| Crystal | Case | Method | Remark | Ligand uptake energy (negative = exothermic) [eV] |
|---|---|---|---|---|
| MgCl2(10-14) slab | reaction Mg(NMe3)* + NMe3(g) → Mg(NMe3)2* at a top Mg atom (originally bonded to 5 Cl), A = 1.56 nm² per surface cell | rev-vdW-DF2//r2SCAN+rVV10 | not checked against measurements; a state may be metastable | -0.16 |
| ZnF2(110) surface with one added formula unit of ZnF2 | reaction Zn(hfac)* + F* + Hhfac(g) → Zn(hfac)2* + HF(g) at the added Zn atom (originally bonded to 5 F), A = 1.65 nm² per surface cell | r2SCAN+rVV10 | not checked against measurements | -0.57 |
| β-ZrF4(100) slab | reaction Zr* + F* + Al(CH3)3(g) → Zr(CH3)* + AlF(CH3)2(g) at a top Zr atom (originally bonded to 6 F), A = 1.54 nm² per surface cell | r2SCAN+rVV10 | not checked against measurements | 0.25 |
| F-covered bixbyite In2O3(111) with 3.4 F atoms per nm² | reaction In(OCH3)2* + F* + Si(CH3)3(OCH3)(g) → In(OCH3)3* + SiF(CH3)3(g) at a top In atom (originally bonded to 3 O and 3 F), A = 1.78 nm² per surface cell | rev-vdW-DF2//r2SCAN+rVV10 | not checked against measurements | -0.37 |
| SrF2(111) slab | reaction Sr* + F* + H2(g) → SrH* + HF(g) at a top Sr atom (originally bonded to 7 F), A = 1.29 nm² per surface cell | HSE06-D3(BJ)//r2SCAN+rVV10 | not checked against measurements | 2.30 |
| fluorinated (0001)-oriented alpha-phase Al2O3, fluorine areal density 15.3×10¹⁴ cm⁻² | reaction Al(NMe2)2* + F* + Ga(NMe2)3(g) → Al(NMe2)3* + GaF(NMe2)2(g) at a top Al atom (originally bonded to 3 O and 3 F), A = 1.37 nm² per surface cell | r2SCAN+rVV10 | not checked against measurements; a state may be metastable; the last uptake includes an O atom's return to its site | 1.47 |
| α-AlF3(01-12) with one extra AlF3 formula unit | reaction Al(acac)2* + F* + Hacac(g) → Al(acac)3* + HF(g) at the added Al atom (originally bonded to 5 F), A = 1.92 nm² per surface cell | HSE06-D3(BJ)//r2SCAN+rVV10 | not checked against measurements; a state may be metastable; crowded by its periodic images | -0.04 |
| fluorinated wurtzite ZnO (10-10) surface with an F coverage of 11.9 nm⁻² | reaction Zn(NMe3)* + NMe3(g) → Zn(NMe3)2* at a top Zn atom (originally bonded to 4 F and 1 O), A = 1.34 nm² per surface cell | RPBE//r2SCAN+rVV10 | not checked against measurements; a state may be metastable; the surface is metastable, as it has a lower form | 0.41 |
| fluorinated β-Ga2O3(010), with 11.6 F per nm² | reaction Ga(dmae)* + F* + Hdmae(g) → Ga(dmae)2* + HF(g) (dmae = 2-dimethylaminoethoxide) at a top Ga atom (originally bonded to 3 F and 2 O), 1.37 nm² cell | RPBE//r2SCAN+rVV10 | not checked against measurements; a state may be metastable; the surface is metastable, as it has a lower form | 0.82 |
| bare monoclinic ZrO2(-111) | reaction Zr(HCOO)2* + HCOOH(g) → Zr(HCOO)3* + H* (on O) at a top Zr atom (originally bonded to 6 O), 1.33 nm² cell | HSE06-D3(BJ)//r2SCAN+rVV10 | not checked against measurements; a state may be metastable | -1.67 |
| fluorinated rutile SnO2(110) surface with F coverage of 9.3 nm⁻² | reaction Sn* + F* + CH4(g) → Sn(CH3)* + HF(g) at a top Sn atom (originally bonded to 5 O and 1 F), A = 1.29 nm² per surface cell | rev-vdW-DF2//r2SCAN+rVV10 | not checked against measurements; a state may be metastable; sensitive to the slab's thickness | 0.38 |
| clean anatase TiO2 (101) slab | reaction Ti(acac)2* + Hacac(g) → Ti(acac)3* + H* (on O) at a top Ti atom (originally bonded to 5 O), A = 1.55 nm² per surface cell | RPBE//r2SCAN+rVV10 | not checked against measurements; a state may be metastable; crowded by its periodic images | 0.22 |
| HfF4(100) | reaction Hf* + F* + Hhfac(g) → Hf(hfac)* + HF(g) at a top Hf atom (originally bonded to 6 F), 1.52 nm² cell | RPBE//r2SCAN+rVV10 | not checked against measurements | 0.56 |
| bare amorphous HfO2 surface | reaction Hf(OCH3)* + CH3OH(g) → Hf(OCH3)2* + H* (on O) at a top Hf atom (originally bonded to 5 O), A = 1.19 nm² per surface cell | HSE06-D3(BJ)//r2SCAN+rVV10 | not checked against measurements; a state may be metastable; one patch of a glass that a learned potential made | -1.52 |
| Co(0001) with one atom added on the surface | reaction Co(acac)* + Hacac(g) → Co(acac)2* + 0.5 H2(g) at the added Co atom (originally bonded to 3 Co), A = 1.31 nm² per surface cell | rev-vdW-DF2//r2SCAN+rVV10 | not checked against measurements; a state may be metastable; crowded by its periodic images | -1.35 |
| YF3(010) | reaction YCl* + F* + HCl(g) → YCl2* + HF(g) at a top Y atom (originally bonded to 8 F), 1.66 nm² cell | r2SCAN+rVV10 | not checked against measurements | 0.11 |
| AlOF in the amorphous phase | reaction Al(acac)2* + F* + Sn(acac)2(g) → Al(acac)3* + SnF(acac)(g) at a top Al atom (originally bonded to 4 F and 2 O), rebuilt surface, 1.39 nm² simulation cell | ωB97M-V//r2SCAN+rVV10 | not checked against measurements; a state may be metastable; crowded by its periodic images; one site of one small amorphous model | 1.42 |
| HfF4(100) surface with one added formula unit of HfF4 | reaction HfCl3* + F* + SiCl4(g) → HfCl4* + SiFCl3(g) at the added Hf atom (originally bonded to 6 F), A = 1.52 nm² per surface cell | RPBE//r2SCAN+rVV10 | not checked against measurements; a state may be metastable | -0.09 |
| LaF3(0001) | reaction La(hfac)* + F* + Hhfac(g) → La(hfac)2* + HF(g) at a top La atom (originally bonded to 9 F), 1.33 nm² cell | ωB97M-V//r2SCAN+rVV10 | not checked against measurements; a state may be metastable | -0.45 |
| low-cristobalite SiO2(101) with 4.9 F per nm² | reaction Si* + F* + NH3(g) → Si(NH2)* + HF(g) at a top Si atom (originally bonded to 3 O and 1 F), A = 1.63 nm² per surface cell | r2SCAN+rVV10 | not checked against measurements | 0.78 |
| exposed (100) plane of delta-phase ZnCl2 | reaction Zn(OCH3)* + Cl* + CH3OH(g) → Zn(OCH3)2* + HCl(g) at a top Zn atom (originally bonded to 4 Cl), A = 1.82 nm² per surface cell | ωB97M-V//r2SCAN+rVV10 | not checked against measurements | 0.56 |
| FeCl2(10-14) slab | reaction Fe(PMe3)* + PMe3(g) → Fe(PMe3)2* at a top Fe atom (originally bonded to 5 Cl), A = 1.50 nm² per surface cell | HSE06-D3(BJ)//r2SCAN+rVV10 | not checked against measurements | -0.82 |
| GaF3(01-12) surface with one added formula unit of GaF3 | reaction Ga* + F* + HCl(g) → GaCl* + HF(g) at the added Ga atom (originally bonded to 6 F), A = 2.01 nm² per surface cell | rev-vdW-DF2//r2SCAN+rVV10 | not checked against measurements | -0.34 |